[DFT-r2SCAN] Sn₃Ca (221) surface in Pm-3m: work function = 3.68 eV
[DFT-r2SCAN] Ti₃HfN (100) surface in C2/m: work function = 3.58 eV
[DFT-r2SCAN] LaN2 in C2/c, (20-1) surface: work function = 2.26 eV
[DFT-PBEsol] Th5AsS4 in Immm, (105) surface: work function = 2.47 eV
[r²SCAN+rVV10] CsCl-type AlIr (110) surface: work function = 5.16 eV
[DFT-r2SCAN] AlNiTa₄ (112) surface in P4/mcc, no spin: work function = 4.32 eV
[DFT-r2SCAN] Au₅Cu₄ (411) surface in I4/mmm: work function = 4.92 eV
[r²SCAN+rVV10] V₃Si₂O₈ (10-1) surface in P2₁/c: work function = 4.93 eV